AlTi₈Si₃ [P422] was studied in r²SCAN, where its G-modulus equals 94 GPa and its tensile modulus equals 230 GPa.
GaIr₂Ta₂As [I4̄2d] was studied in r²SCAN, where its volume equals 17.9 Å3/atom.
Within GGA-PBEsol, InY₇N₇ [P4/mmm] is found to have an average surface energy of the equilibrium crystal shape of 0.71 J/m2, a relative area of the most exposed facet family in the Wulff construction of 56 %, a degree of flatness of the equilibrium particle shape of 2.72, an elongation ratio of the Wulff shape of 1, a sphericity (Wulff construction) of 0.73 and a formation energy E_f of 5 nm NPs of -1.553 eV/atom.
Within r²SCAN, AlMnPt₂ [P4/mmm] is found to have a net magnetic moment μ of 0.00 Bohr magnetons per atom.
Within r²SCAN+rVV10, the (211) surface plane of PtFe₃ [Pm3̄n] is found to have a workfunction of 4.40 eV.
NiBaC₂ [P4/nmm] was studied in GGA-PBEsol, where its heat of formation equals 0.00 eV/atom.
CaPb2WO6 [P21/c] was studied in r²SCAN+rVV10 (remark: with spin-orbit coupling), where its E_hull (compound itself excluded from the hull) equals 55 meV/atom.
Within r²SCAN+rVV10, Mg₃Si₄O₁₂ [P1̄] is found to have a heat of formation of -2.84 eV/atom.
Ru2Nb3O10 [P42/mnm] was studied in r²SCAN, where its G-modulus equals 100 GPa and its tensile modulus equals 265 GPa.
Within r²SCAN, Ir19Al18Si24 [I4/mmm] is found to have a G-modulus of 57 GPa and a tensile modulus of 156 GPa.
The (130) surface plane of ThLa₂Te₃ [Immm] was studied in r²SCAN, where its Ead (intact H₂, r2SCAN) equals -0.16 eV.
SnAg₂SeS₂ [Cmc2₁] was studied in r²SCAN+rVV10, where its heat of formation equals -0.28 eV/atom.
Within r²SCAN, pyrochlore In₂Mn₂O₇ is found to have a heat of formation of -1.95 eV/atom.
Within an optimally tuned hybrid (PBE-based, with a spin-orbit correction), Cs₂SbOF₅ [Cm] is found to have an excess of the minimum direct energy gap over Eg as predicted by the optimally tuned hybrid of 0.00 eV.
Ru₄WZrScLu [R3m] was studied in r²SCAN, where its G-modulus equals 91 GPa and its tensile modulus equals 237 GPa.
Within r²SCAN, the (102) surface plane of Co₂YP₂ [I4/mmm] is found to have a surface energy σ of 1.55 J/m2.
The (001) surface plane of Mo₅TaHTe₈ [P1̄] was studied in RPBE, where its O adsorption energy (RPBE) equals -0.52 eV, its C adsorption energy (RPBE) equals 3.04 eV and its RPBE adsorption energy difference E_ads(C) − E_ads(O) equals 3.57 eV.
PdBaO₂ [Pnma] was studied in r²SCAN, where its volume equals 18.8 Å3/atom.
Within r²SCAN, Bi₃₅GaIn₃₆O [Cm] is found to have a theoretical density of 8.37 g cm⁻³, an E_hull (compound itself excluded from the hull) of 80 meV/atom, a cohesive energy (E_coh) of 2.41 eV/atom and a DOS at EF of 0.25 per eV per atom.
Al₈Ni₇Sr [R3m] was studied in r²SCAN, where its net magnetic moment μ equals 0.00 Bohr magnetons per atom.
Within G₀W₀@r²SCAN, ordered Sn₀.₇₅Ge₀.₂₅S₂ [R3̄m] is found to have a calculated electronic energy gap Eg in the G0W0 approximation of 1.85 eV.
Rb2Ga7Te [Cmce] was studied in r²SCAN+rVV10, where its calculated electronic band gap equals 0.00 eV.
Hf₇GdO₁₅F [P1] was studied in HSE, where its calculated electronic band gap equals 5.79 eV.
Within r²SCAN, RuInO₄ [P2₁/c] is found to have an incompressibility of 200 GPa.
Ta₈Al₈Nd₃Sr₁₃O₄₈ [F4̄3m] was studied in r²SCAN (remark: 4f moments left out), where its maximum on-site magnetic moment equals 0.15 μ_B, its μ_0M_s equals 0.03 T and its unsigned degree of spin polarisation at EF equals 48 %.
CdCu₂GeTeSe₃ [Cm] was studied in HSE, where its calculated electronic band gap equals 0.79 eV.
Ba31O30(OH)Br [P1] was studied in PBE0, where its E_hull (compound itself excluded from the hull) equals 23 meV/atom.
A neutral missing nitrogen atom (v_N) in ThBe₄N₄ [I4₁/amd] (N-rich) was studied in r²SCAN, where its formation energy equals 3.96 eV.
The (101) surface of TbNiSn [Pnma] was studied in r²SCAN, where its Ead (intact CH₄, r2SCAN) equals -0.28 eV.
The (201) surface plane of Al₃SbP₂ [P4̄m2] was studied in r²SCAN+rVV10 (remark: may be polar), where its surface energy σ equals 1.03 J/m2.
Within r²SCAN, SrSi₂O₂ [P3̄m1] is found to have a volume of 17.1 Å3/atom.
Within r²SCAN, Sm3Y2Pt2Bi [I-42m] is found to have a volume of 27.0 Å3/atom.